PET-OMAD-S (machine-learned potential) predicts that gold sulfide (Au8S) [F-43m, No. 216] has an energy relative to the Immm structure of 64.48 meV/atom.

r2SCAN gives ZrSi2-type titanium digermanide an energy relative to the Immm structure of -181.5 meV/atom.

PBEsol predicts that indium bismuthide [P63mc, No. 186] has an energy relative to the Immm structure of 61.44 meV/atom.

PBEsol+D3(BJ) gives lithium carbide (LiC) [Fm-3m, No. 225] (remark: doubtful: it includes the strain energy of another functional's geometry) an energy relative to the Immm structure of 1880 meV/atom.

PBE gives cerium zirconium oxide (Ce2ZrO6) [I4/mmm, No. 139] an energy relative to the Immm structure of 6.66 meV/atom.